First-principles data

amorphous SiO₂ surface with an OH density of 4.1 nm⁻², etch step (*O)2Si(OH)2 + HF(g) + NH3(g) → (*O)SiF(OH)2 + *OH + NH3(g) (HF breaking the Si-O back bond, with NH3 as the proton's relay), initial first coordination shell of one Si: four O neighbors at 1.60, 1.63, 1.64, 1.64 Å, in-plane cell area 1.45 nm²; ωB97M-V//r²SCAN+rVV10 with a CCSD(T) cluster correction (remark: not checked against measurements; a proton is already shared or passed in the adsorbed state; one patch of a glass that a learned potential made; one site of one small amorphous model; the surface is metastable, as it has a lower form); combined adsorption energy of the two reactant molecules before reaction (negative = exothermic): -1.54 eV